Computed values

At the r2SCAN level, Sc2VInC (P4/mmm, tetragonal) shows a net magnetization of 0.37 μB per atom. According to r2SCAN, MnTeS (F-43m, cubic) has a net magnetization of 0.00 μB per atom. According to r2SCAN+rVV10, IrCl4F6 (P21/c, monoclinic) has a net magnetization of 0.27 μB per atom. At the r2SCAN level, V4Mn2Zn3C3 (C2/c, monoclinic) shows a net magnetization of 0.42 μB per atom. According to r2SCAN+rVV10, KLaPuBr6 (P-31c, trigonal) has a net magnetization of 0.67 μB per atom. At the r2SCAN+U level, NaCoF3 (Cmcm, orthorhombic) shows a net magnetization of 0.00 μB per atom. At the r2SCAN+U+rVV10 level, MnO2 (R-3m, rhombohedral) shows a net magnetization of 1.00 μB per atom. At the r2SCAN level, Mn2Pt3Al (Cmmm, orthorhombic) shows a net magnetization of 0.00 μB per atom.